HSE06 on r2SCAN geometries predicts that an O atom (bonded to 3 In and 1 Zn; 3.46 Å from the defect) at an O vacancy (charge +2; the missing O was bonded to 2 In and 2 Zn; nearest metals Zn at 2.3 Å, Zn at 2.3 Å, In at 2.7 Å, In at 3.0 Å and Zn at 3.0 Å) in amorphous ternary oxide containing indium and zinc in a mole ratio of 1 to 2 (remark: such values missed their lab check; a learned potential made the glass) has a ¹⁷O NMR quadrupolar coupling parameter C_Q of 1.75 MHz.
r2SCAN+rVV10 gives monoclinic (P21/c) HfO2 with Al on 6.25% of the cation sites and W on 3.12% of the cation sites (stress-free, one quasi-random Hf29Al2WO64 cell) a ⟨ε^S⟩, static relative permittivity of 17.9, a lowest principal low-frequency permittivity at constant strain, electronic plus ionic of 14.7, a middle principal static relative permittivity at fixed strain of 18.6 and a highest principal static k value at fixed strain of 20.4.